{"compound": "cubic Cu3VS4 (110) on top of cubic Xe (110)", "method": "r²SCAN+rVV10", "work of interfacial separation [J/m^2]": 0.352, "smallest cross-interface atomic separation [Å]": 2.58, "interfacial dipole shift [eV]": 0.636}
{"compound": "Ru (0001) in contact with SnO2-terminated BaSnO3 (001) (cubic perovskite type)", "method": "r²SCAN+rVV10", "remark": "this method failed a lab check: a work of adhesion's change between two substrates", "work of separation (WoS) [J/m^2]": 2.03, "work of adhesion (lesser of the work of separation and twice the metal surface energy) [J/m^2]": 2.03, "Young–Dupré contact angle [degrees]": 112}
{"compound": "Mo (110) in contact with TiO2 (101) (anatase structure)", "method": "r²SCAN+rVV10", "remark": "this method failed a lab check: a work of adhesion's change between two substrates", "work of separation (WoS) [J/m^2]": 1.83, "work of adhesion (lesser of the work of separation and twice the metal surface energy) [J/m^2]": 1.83, "Young–Dupré contact angle [degrees]": 117}
{"compound": "monoclinic Y2MoO6 (010) on top of cubic Cu3NbS4 (110)", "method": "r²SCAN+rVV10", "work of interfacial separation [J/m^2]": 0.856, "smallest cross-interface atomic separation [Å]": 1.86, "interfacial dipole shift [eV]": -1.01}
{"compound": "Im-3m Li(110) on P21/m Pt6Si5(001)", "method": "r²SCAN+rVV10", "work of interfacial separation [J/m^2]": 2.51, "smallest cross-interface atomic separation [Å]": 2.51, "contact potential [eV]": -2.03}
{"compound": "F-43m CdTe(110) on Pm-3m K3AuO(110)", "method": "r²SCAN+rVV10", "work of interfacial separation [J/m^2]": 0.207, "smallest cross-interface atomic separation [Å]": 3.38, "interfacial dipole shift [eV]": 1.86}
{"compound": "Cmcm ZrGe2(010) on Pnnm InS(010)", "method": "r²SCAN+rVV10", "remark": "this method failed a lab check: work of separation", "work of interfacial separation [J/m^2]": 2.11}
{"compound": "R-3m Ti5Al2C3(0001) on P-3m1 HfS2(0001)", "method": "r²SCAN+rVV10", "remark": "this method failed a lab check: work of separation", "work of interfacial separation [J/m^2]": 2.34}
{"compound": "cubic NiAl (110) on top of hexagonal CaIn2P2 (10-10)", "method": "r²SCAN+rVV10", "remark": "this method failed a lab check: work of separation", "work of interfacial separation [J/m^2]": 0.942}
{"compound": "F-43m SiGe(110) on I41/amd Mg2NF(101)", "method": "r²SCAN+rVV10", "work of interfacial separation [J/m^2]": 0.836, "smallest cross-interface atomic separation [Å]": 1.77, "interfacial dipole shift [eV]": 2.16}
{"compound": "F-43m SiGe(110) on Pna21 MgSiN2(100)", "method": "r²SCAN+rVV10", "work of interfacial separation [J/m^2]": 1.96, "smallest cross-interface atomic separation [Å]": 1.75, "interfacial dipole shift [eV]": 1.49}
{"compound": "Fm-3m Pt(100) on I4/mmm HfH2(101)", "method": "r²SCAN+rVV10", "work of interfacial separation [J/m^2]": 4.86, "smallest cross-interface atomic separation [Å]": 2.61, "contact potential [eV]": 2.10}